compound	space group	system	method	remark	result	experiment
tetragonal Cu₄HfSe₄	I4̄2m	-	HSE06	-	theoretical minimum vertical gap between the valence and conduction bands 2.44 eV	-
rhombohedral ordered Hf₀.₈Ti₀.₂N	R3̄m	-	r2SCAN	-	ΔE_f -1.91 eV/atom	-
tetragonal Ba₅Bi₂O₂	P4/mmm	-	Meep, on r²SCAN+rVV10 with the gap of HSE06	-	flat-lens zone efficiency at λ = 633 nm 13.8 %	-
Ti2ZnO	Cmcm	-	r2SCAN	the magnetic order is undecided	site magnetic moment (max.) 0.39 μB; μ_0M_s 0.00 T; magnitude of the spin polarization at the Fermi level 0.00 %; E(lowest non-FM order) − E(FM) -3 meV per magnetic atom	-
cubic yttrium oxide	-	-	HSE06	-	theoretical minimum vertical gap between the valence and conduction bands 5.72 eV; mass density 5.05 g cm⁻³; decomposition energy (negative if stable) -580 meV per atom	band gap = 5.5 eV, density = 5.03 g/cm³ (cubic, X-ray density)
TiTa4	R-3m	-	r2SCAN	the magnetic order is undecided	site magnetic moment (max.) 0.36 μB; μ_0M_s 0.07 T; magnitude of the spin polarization at the Fermi level 4 %; E(lowest non-FM order) − E(FM) 3 meV per magnetic atom	-
Sb2OSe2	P4/nmm	(112) surface	r²SCAN+rVV10	perhaps lowered by a distortion	surface energy 0.28 J/m²	-
scheelite-type strontium molybdate	-	-	G0W0 with spin-orbit coupling	-	theoretical energy gap 6.23 eV	-
orthorhombic ordered Sb₂Te₁.₅Se₁.₅	Pmc2₁	-	HSE06+D3	-	ΔE_f -0.17 eV/atom	-
orthorhombic Sc₃As₂Se	Pmmn	-	r2SCAN	-	mass density 4.91 g cm⁻³; decomposition energy (negative if stable) 14 meV per atom; E_coh 5.10 eV/atom; density of states at the Fermi level 0.32 per eV per atom	-
tetragonal Hg₃BeS₄	I4̄2m	-	r²SCAN, harmonic	-	min ω_opt(Γ) (r2SCAN, < 0 if imaginary) 28 1/cm; highest Γ-point phonon frequency without LO-TO splitting (r2SCAN) 489 1/cm; r2SCAN frequency of the softest cell-doubling mode (imaginary shown as negative) 22 1/cm; largest imaginary phonon frequency (r2SCAN, given as negative, 0 if none) 0 1/cm; highest r2SCAN phonon frequency 512 1/cm; phonon DOS centroid (r2SCAN) 202 1/cm	-
(013)-oriented orthorhombic Tm₂Hg surface	Pnma	-	r²SCAN+rVV10	-	vacuum work function 3.60 eV	-
Ti8C3N4	I4/mmm	-	r2SCAN	-	bulk modulus B_0 254 GPa	-
chalcopyrite silver indium telluride	-	-	HSE06 with spin-orbit coupling where it matters, over all directions	-	m_e* 0.08 m0	-
V5Si3N	P63/mcm	(11-21) surface	r2SCAN	-	surface energy 2.46 J/m²	-
(001)-oriented tetragonal Y₂Ni₂In surface	P4/mbm	without spin polarization	r2SCAN	-	surface energy 1.45 J/m²	-
rhombohedral SrGa₂P₂	R3̄m	-	HSE06	-	theoretical minimum vertical gap between the valence and conduction bands 0.94 eV; theoretical E_g (with SOC) 0.63 eV	-
hexagonal Sr₂PtSi₃	P6/mmm	-	r2SCAN	-	bandwidth of hyperbolic dispersion 0.00 eV; CIELAB chroma 6; CIELAB lightness 67; red–green coordinate a* -6; b* (yellowness/blueness) 0.0; lowest principal plasma energy 2.54 eV	-
monoclinic Cu₂CdSnTe₃Se	Cm	-	Boltzmann equation in r²SCAN+rVV10	-	relative coherence contribution to the lattice thermal conductivity at 300 K (BTE, r2SCAN) 2.12 %; r2SCAN Boltzmann-transport lattice thermal conductivity anisotropy (highest/lowest direction) at 300 K 1.22; minimum principal component of κ_ph(300 K) from the BTE at the r²SCAN level 3.71 W/m-K; average frequency-normalised phonon linewidth at 300 K (Boltzmann transport, r2SCAN) 2.35 %; r²SCAN+rVV10 κ_l,avg at T = 300 K 4.22 W/m-K	-
hexagonal lithium diselenide	P6₃/mmc	-	r²SCAN, harmonic	-	min ω_opt(Γ) (r2SCAN, < 0 if imaginary) -9 1/cm; highest Γ-point phonon frequency without LO-TO splitting (r2SCAN) 289 1/cm; r2SCAN frequency of the softest cell-doubling mode (imaginary shown as negative) 21 1/cm; highest r2SCAN phonon frequency 362 1/cm	-
CuCdAlTe3	Cm	-	HSE06	-	net magnetic moment μ 0.00 Bohr magnetons per atom	-
pseudobrookite-type cobalt dititanate	-	-	a learned potential, Reuss's bound at 300 K, on a structure that the potential relaxed and DFT didn't	-	MLFF Reuss bound on the bulk modulus at T = 300 K 184.5 GPa	-
Hg4BeSe5	I-4	(100) surface	r²SCAN+rVV10	-	surface energy 0.33 J/m²	-
Ta2Cr3Si	P63/mmc	-	r2SCAN	-	V/N 13.6 Å3/atom	-